First-principles data

According to DFT (PBEsol), Cu2Zr2Si2AsP (space group P4mm) has an average DOS within approximately ±0.2 eV of the Fermi level of 0.175 states/eV per atom, a VRH shear modulus G of 91.75 GPa, an aggregate Young's modulus Y (VRH) of 227.5 GPa, a second-order elastic constant C11 of 276.1 GPa, a second-order elastic constant C12 of 91.17 GPa and a second-order elastic constant C13 of 95.28 GPa. According to DFT (r2SCAN), RhRuBaP2 (space group I-4m2) has an average DOS within approximately ±0.2 eV of the Fermi level of 0.331 states/eV per atom. According to AM05, Sc2HfNbO (space group P4/mmm) has an average DOS within approximately ±0.2 eV of the Fermi level of 0.764 states/eV per atom. According to r2SCAN+SOC, BaPd2Sn2 (space group C2/m) has an average DOS within approximately ±0.2 eV of the Fermi level of 0.521 states/eV per atom. According to AM05, NiMoTi2 (space group Fm-3m) (on the lattice of Ti2MoAl) has an average DOS within approximately ±0.2 eV of the Fermi level of 0.579 states/eV per atom, an avg. Fermi velocity v_F of 3.126 10⁵ m/s and a largest local magnetic moment (spin contribution) of 0.000 Bohr magnetons. At the LAK level, VMoAl2N4 (space group P3m1) shows an average DOS within approximately ±0.2 eV of the Fermi level of 0.281 states/eV per atom. According to OFR2, Ti2Se (space group P63/mmc) (-3.6% biaxial strain in the (0001) plane) has an average DOS within approximately ±0.2 eV of the Fermi level of 0.511 states/eV per atom, an elastic strain energy of 32.22 meV per atom and an average in-plane stress (tensile positive) of -8.602 GPa. According to LAK, MgScCu4 (space group F-43m) (-1% uniaxial strain along [111]) has an average DOS within approximately ±0.2 eV of the Fermi level of 0.481 states/eV per atom. At the LDA+SOC level, Ta2ZrN (space group P4/nmm) shows an average DOS within approximately ±0.2 eV of the Fermi level of 0.652 states/eV per atom. According to DFT (r2SCAN), ScSi2 (space group I41/amd) has an average DOS within approximately ±0.2 eV of the Fermi level of 0.372 states/eV per atom, a Drude plasma energy ħω_p averaged over directions of 4.903 eV, an intraband plasma energy for polarisation parallel to the basal plane of 3.878 eV, a Drude plasma frequency for light polarized along c of 6.484 eV, a ⟨ρλ⟩ (orientational average) of 14.43 10⁻¹⁶ Ω m² and a product of resistivity and electron mean free path in the ab plane of 20.30 10⁻¹⁶ Ω m². At the hybrid DFT (HSE06) level, Pd2La2GeAs (space group P-6m2) shows an average DOS within approximately ±0.2 eV of the Fermi level of 0.436 states/eV per atom. According to DFT (r2SCAN), Pt2MoW (space group Cmmm) has an average DOS within approximately ±0.2 eV of the Fermi level of 0.749 states/eV per atom, an avg. Fermi velocity v_F of 4.024 10⁵ m/s, a Drude plasma energy ħω_p averaged over directions of 5.902 eV and a ⟨ρλ⟩ (orientational average) of 8.444 10⁻¹⁶ Ω m². According to hybrid DFT (HSE06), Cu (space group Fm-3m) (+2% uniaxial strain along [001]) has an average DOS within approximately ±0.2 eV of the Fermi level of 0.224 states/eV per atom and an avg. Fermi velocity v_F of 14.52 10⁵ m/s. According to DFT (PBEsol), Co3Si (space group Pm-3m) (+1.5% biaxial strain in the (111) plane, other dimensions held) has an average DOS within approximately ±0.2 eV of the Fermi level of 1.436 states/eV per atom, an avg. Fermi velocity v_F of 1.839 10⁵ m/s, a degree of spin polarisation around E_F of -37.23 %, a largest local magnetic moment (spin contribution) of 0.440 Bohr magnetons, an elastic strain energy of 8.881 meV per atom and an average in-plane stress (tensile positive) of 8.780 GPa. At the hybrid DFT (HSE06) level, AuTi3 (space group I4/mmm) shows an average DOS within approximately ±0.2 eV of the Fermi level of 0.897 states/eV per atom. According to DFT (PBEsol), Ni2Zr2Y (space group I4/mmm) has an average DOS within approximately ±0.2 eV of the Fermi level of 0.865 states/eV per atom, a VRH shear modulus G of 37.71 GPa, an aggregate Young's modulus Y (VRH) of 101.3 GPa, a second-order elastic constant C11 of 166.8 GPa, a second-order elastic constant C12 of 69.22 GPa and a second-order elastic constant C13 of 91.50 GPa. At the DFT-LDA level, CuBa2SeO6 (space group Fm-3m) shows an average DOS within approximately ±0.2 eV of the Fermi level of 0.620 states/eV per atom and a largest local magnetic moment (spin contribution) of 0.000 Bohr magnetons. At the r2SCAN+rVV10 level, AlRh2Si2 (space group P-3m1) shows an average DOS within approximately ±0.2 eV of the Fermi level of 0.232 states/eV per atom. According to DFT-LDA, Ge3S2Se3Te (space group P3m1) has an average DOS within approximately ±0.2 eV of the Fermi level of 0.328 states/eV per atom. At the DFT (r2SCAN) level, PbHgAg2S2TeSe (space group P1) shows an average DOS within approximately ±0.2 eV of the Fermi level of 0.153 states/eV per atom. At the revTPSS level, NbGeP (space group P4/nmm) shows an average DOS within approximately ±0.2 eV of the Fermi level of 0.278 states/eV per atom. According to hybrid DFT (HSE06), ZnPtCoTa (space group I-4m2) has an average DOS within approximately ±0.2 eV of the Fermi level of 0.070 states/eV per atom, a VRH shear modulus G of 97.55 GPa, an aggregate Young's modulus Y (VRH) of 256.4 GPa, a second-order elastic constant C11 of 285.4 GPa, a second-order elastic constant C12 of 198.0 GPa and a second-order elastic constant C13 of 183.4 GPa. At the DFT (r2SCAN) level, Cu5YTe (space group P4/mmm) (on the lattice of YPd5Te) shows an average DOS within approximately ±0.2 eV of the Fermi level of 0.441 states/eV per atom. According to DFT (PBEsol), ScPd2Ga (space group P4/mmm) has an average DOS within approximately ±0.2 eV of the Fermi level of 0.522 states/eV per atom, an avg. Fermi velocity v_F of 5.055 10⁵ m/s, a VRH shear modulus G of 35.60 GPa, an aggregate Young's modulus Y (VRH) of 98.51 GPa, a second-order elastic constant C11 of 159.7 GPa and a second-order elastic constant C12 of 130.6 GPa. According to BEEF-vdW, VHfS4 (space group P2/m) (remark: doubtful: it relaxed to a cell whose proportions differ from the given one's by over 8%) has an average DOS within approximately ±0.2 eV of the Fermi level of 0.465 states/eV per atom, a degree of spin polarisation around E_F of 96.36 % and a largest local magnetic moment (spin contribution) of 1.113 Bohr magnetons. At the hybrid DFT (HSE06) level, Zr5VAu2 (space group P-4m2) (remark: not the ground state) shows an average DOS within approximately ±0.2 eV of the Fermi level of 0.494 states/eV per atom, a degree of spin polarisation around E_F of -8.57 % and a largest local magnetic moment (spin contribution) of 2.490 Bohr magnetons. According to DFT (PBEsol), Zn2NiRh (space group P4/mmm) has an average DOS within approximately ±0.2 eV of the Fermi level of 0.349 states/eV per atom, an avg. Fermi velocity v_F of 5.061 10⁵ m/s, a VRH shear modulus G of 78.32 GPa, an aggregate Young's modulus Y (VRH) of 206.2 GPa, a second-order elastic constant C11 of 313.1 GPa and a second-order elastic constant C12 of 82.77 GPa. At the r2SCAN+D3(BJ) level, RbSi (rubidium silicide) (space group P3m1) shows an average DOS within approximately ±0.2 eV of the Fermi level of 0.317 states/eV per atom and an avg. Fermi velocity v_F of 3.651 10⁵ m/s. At the DFT (r2SCAN) level, Hf3Te2 (space group I4/mmm) (+1.5% biaxial strain in the (001) plane) shows an average DOS within approximately ±0.2 eV of the Fermi level of 0.474 states/eV per atom. According to DFT-LDA, CoMn2Ge (space group F-43m) (-3% biaxial strain in the (001) plane) has an average DOS within approximately ±0.2 eV of the Fermi level of 0.932 states/eV per atom, an avg. Fermi velocity v_F of 1.347 10⁵ m/s, a degree of spin polarisation around E_F of 49.30 %, a largest local magnetic moment (spin contribution) of 2.296 Bohr magnetons, an elastic strain energy of 10.21 meV per atom and an average in-plane stress (tensile positive) of -4.630 GPa. According to r2SCAN-L, ZrSc2Mg (space group P4mm) has an average DOS within approximately ±0.2 eV of the Fermi level of 1.178 states/eV per atom and an avg. Fermi velocity v_F of 2.039 10⁵ m/s. At the hybrid DFT (HSE06) level, ZrGaAl (space group P4/nmm) shows an average DOS within approximately ±0.2 eV of the Fermi level of 0.339 states/eV per atom.